Calculated properties

Crystal, Space group, Case, Theory, Remark, Result
CuPd2V, -, "(110)-oriented slab, thickness ≈ 8 Å", hybrid DFT (HSE06), -, workfunction 4.5 eV
Pt5Cu4, I4/mmm, "(110) surface, 11.4 Å film", hybrid DFT (HSE06), doubtful: it includes the strain energy of another functional's geometry, surface energy per unit area 1.8 J/m^2